{"compound": "alpha-Al2O3", "space_group": "#167", "system": "C substitutional on O complexed with interstitial Cu, global-minimum configuration found for each charge state", "method": "r²SCAN", "remark": "the spin is unsure; the supercell may bias an open shell's anisotropy; not checked against measurements", "slope of the formation energy with tensile biaxial strain in the (001) plane (charge +1, Fermi level at the valence band top) [meV/%]": -135, "slope of the formation energy with tensile strain under uniaxial stress along [100] (charge +1, Fermi level at the valence band top, minimum over orientations) [meV/%]": -59, "slope of the formation energy with tensile strain under uniaxial stress along [100] (charge +1, Fermi level at the valence band top, maximum over orientations) [meV/%]": -38}